B3LYP-D4/C-PCM predicts that the intermediate in the aqueous oxidation of the Ga-Sb bond of GaCl2(H2O)-SbH2 (a cluster model of GaSb) by H2O2 (3 further explicit waters, etchant at 1 mol/L, multistep oxidation; at this point: with the bond whole and no new group other than water on the metal after the oxidant has split) has a r(Ga–Sb_leaving) of 2.707 angstrom.

HSE06 gives Ti on Hf's site in HfO2 (Pca21) (in its lowest form at each charge) (remark: not checked against measurements) a relaxation volume in charge state -2 with the Fermi level at the valence band maximum of 4.1 Å^3 and a relaxation volume (charge state -2, electron reservoir at the CBM) of 1.3 Å^3.

DD-r2SCAN gives the point defect V_O in cuprite Cu2O (lowest-energy configuration for each charge state) (remark: not checked against measurements) a one third of the trace of the isotropic elastic dipole tensor, Tr(P)/3, in the 0 charge state (positive if the defect expands the lattice) of -14.9 eV.

RPBE//rev-vdW-DF2 predicts that the Co(c-CCHCHCHCH)(CO)2 adsorbate on the (0001) facet of Co (remark: the same calculation in rev-vdW-DF2 missed its lab check; some starts fell apart, so it may be short-lived) has an energy of formation from Co(s), CH4(g), H2O(g) and H2(g) of 10.86 eV.

optB88-vdW//rev-vdW-DF2 predicts that MoH* on Mo(111) (remark: the same calculation in rev-vdW-DF2 missed its lab check) has a formation energy from bulk Mo and gaseous H2 of -0.41 eV.

B2GP-PLYP-D3(BJ)//ωB97X-D3(BJ) predicts that the gas-phase dissociative ionization e⁻ + YCl3(NCMe) → YCl3 + MeCN⁺ + 2 e⁻ (NCMe: acetonitrile) (remark: not checked against measurements) has a thermodynamic threshold energy at 0 K of 13.48 eV.

r2SCAN+rVV10 predicts that a C atom (in a molecule with no bond to the surface; bonded to 2 H, N and C; one of 4 alike) of intact adsorbed SiH2(NEt2)2 on α-cristobalite SiO2(101) surface with 4.9 single silanol groups per nm² (coverage 0.61 × 10¹⁴ cm⁻²) has a C–H bond length of 1.09 angstrom, a C–N bond length of 1.47 angstrom, a d_C-C of 1.52 angstrom and a perpendicular height above the outermost heavy atom of the adsorbate-free substrate of 3.0 angstrom.

PBEsol on r2SCAN+rVV10 geometries predicts that Y-substituted SrHfO3 perovskite (2 Y replacing Hf, 1 O vacancy, 8-f.u. cell) (configuration: lowest-energy found, stress: none, space group: Pm, axes: pseudocubic (a ≤ b ≤ c)) (remark: not checked against measurements) has an a-axis Born effective charge averaged over the Y atoms of 2.94 e, a mean Born effective charge Z*_bb of Y of 4.25 e, a mean cc component of the Born effective charge tensor of Y of 4.31 e, an a-axis Born effective charge averaged over the O atoms of -2.61 e, a mean Born effective charge Z*_bb of O of -2.67 e and a mean cc component of the Born effective charge tensor of O of -2.66 e.

HSE06 gives the point defect C_O in corundum (Al2O3) (+3 charge state, S = 1/2, symmetry close to C1) a total spin-up minus spin-down population of the Al atoms of 0.10 electrons, a total spin-up minus spin-down population of the C atoms of 0.62 electrons and a total spin-up minus spin-down population of the O atoms of 0.28 electrons.

PBE0-D3(BJ)/SMD//B3LYP-D4 predicts that water attack facilitated by H3PO4(aq) on the SiN_x model cluster Si(NH2)2(OH)-N(SiH3)2 with rupture of the Si–N bond (associative attack at 1 molar etchant, with 3 more water molecules included explicitly) (remark: this method missed its lab check; probably overstates the barrier, as another protonated group would leave first; ωB97M-V's Si-N barriers are far below those from measured etch rates) has a Gibbs free energy of activation ΔG‡ at 25 °C for the greatest climb from the reactants or any previously reached minimum of 64.1 kJ mol⁻¹ and a log10 of the reaction rate per bond in 1/s from the Eyring equation at 25 °C with 1 M etchant of 1.6.

r²SCAN predicts that an In atom (bonded to 6 O; to 5 O without the defect; 2.55 Å from the defect) at interstitial H (charge -1; as a hydroxyl; nearest metals Zn at 2.3 Å, Zn at 2.5 Å, In at 2.6 Å, In at 2.6 Å and Ga at 3.0 Å) in non-crystalline InGaZnO4 formed by cooling at 3 kelvin per picosecond (remark: not checked against measurements; a learned potential made the glass; it may ionize in a larger cell; metals trap two of the electrons, and in HSE06 such forms are almost never as stable as charge +1; without the cell's charged background, about 0.2 eV higher per unit of positive charge; with the core hole its sign may differ) has an In 1s XPS binding energy shift (initial-state approximation) referenced to the mean of all In sites in the defect-free film of 0.34 eV and an In 1s binding energy shift in the initial-state approximation, relative to the same atom without the defect of 0.30 eV.

HSE06 gives interstitial Si in beta-Si3N4 (P63/m) (in its lowest form at each charge) (remark: the supercell may bias an open shell's anisotropy; not checked against measurements) a minimum eigenvalue of the elastic dipole tensor P(q = +1), electron chemical potential at the VBM (positive for a defect that expands the host) of 0.0 eV, an elastic dipole tensor, middle principal component, q = +1, E_F at VBM, positive if the defect expands the lattice of 9.8 eV and a most positive principal value of the elastic dipole tensor for charge state +1, Fermi level pinned at the VBM (positive for an expansive defect) of 9.8 eV.